DFT results

A complex of a lithium substitutional on zinc and a silicon substitutional on gallium in InGaZnO₄ (space group P2/m) (Ga and Zn ordered in rows, charge 0, atom: Si with 4 O at 1.64 to 1.68 Å, part of the defect) was studied in HSE06 ΔSCF on r2SCAN geometries (remark: such values missed their lab check; the frozen core may make Si's shifts 10 to 20% too large), where its ΔEB(Si 2p) relative to Si_Ga (q = +1) equals -0.42 eV. A Si atom (bonded to 3 O at 1.64 to 1.65 Å and 1 Si at 2.42 Å; 1.5 Å from the defect's centre; 1.3 Å into the amorphous SiO2 from the interface) at an O vacancy (charge 0; 2.6 Å into the amorphous SiO2 from the interface) in a stack of SiO2 on Si(001) under 1.5% biaxial tension was studied in PBEsol ΔSCF on HSE06 geometries (remark: atoms' shifts narrowly missed their lab check; one small model of the interface; the frozen core made Si's shifts 12% too large in test molecules), where its Si 2p core-level shift relative to the same atom in the defect-free structure equals -0.60 eV, its initial-state Si 2p binding energy shift relative to the same atom in the defect-free structure equals -0.18 eV and its final-state relaxation contribution to the Si 2p BE shift vs. the same atom with no defect equals -0.42 eV.